Q: What does GW (G0W0 from PBE) give for ordered In<sub>0.5</sub>Al<sub>0.5</sub>N (space group R3m) (biaxial ε<sub>∥</sub> = +1.5%, (10-10) plane)?
A: The calculated smallest direct gap is 1.501 eV.
In the lab, In0.5Al0.5N (alloy, wurtzite, P63mc) shows an optical gap of 2.56 eV (film, sputtered on sapphire, degenerate n-type 10^20-10^21 cm-3, Burstein-Moss shifted).

Q: What does hybrid DFT (HSE06) give for In3Al2As4Sb (space group R3m)?
A: The calculated band gap is 0.16 eV.

Q: What does DFT (PBEsol) give for barium manganese rhodium phosphide (BaMnRhP2) (space group I-4m2, tetragonal)?
A: The density of states within about 0.2 eV of the Fermi level is 0.510 states/eV per atom, the shear modulus (Hill average) is 54.63 GPa, the Young's modulus (Hill average) is 137.4 GPa, the elastic constant C11 is 196.8 GPa, the elastic constant C12 is 75.73 GPa and the elastic constant C13 is 59.35 GPa.

Q: What does DFT (r2SCAN) give for wolframite-type MgWO4 (space group P2/c) (+1.12% shear strain between [100] and [010])?
A: The energy relative to the unstrained cell is 0.187 meV/atom and the shear stress is 0.489 GPa.

Task: estimate the PET-OMat-S (machine-learned potential) result for PtZn<sub>2</sub>Cu (space group Cmmm).
Answer: volume 14.0 Å³ per atom

Q: What does DFT (LDA) give for RbGaC<sub>2</sub>O<sub>6</sub> (space group R-3)?
A: The volume is 12.2 Å³ per atom.

Q: What does DFT (PBEsol) give for BiInS<sub>3</sub> (space group P2<sub>1</sub>/m) (+1.6% biaxial strain parallel to (010), zero out-of-plane strain)?
A: The static dielectric constant is 37.4.

Q: What does DFT (PBEsol) give for W2RuNi (space group I4/mmm)?
A: The resistivity times mean free path, ρλ (mean over directions) is 8.771 10⁻¹⁶ Ω m², the resistivity times mean free path, ρλ (in the basal plane) is 8.165 10⁻¹⁶ Ω m², the resistivity times mean free path, ρλ (along c) is 10.30 10⁻¹⁶ Ω m², the Poisson's ratio (Hill average) is 0.304, the longitudinal speed of sound in a polycrystal is 5.576 km/s and the transverse speed of sound in a polycrystal is 2.958 km/s.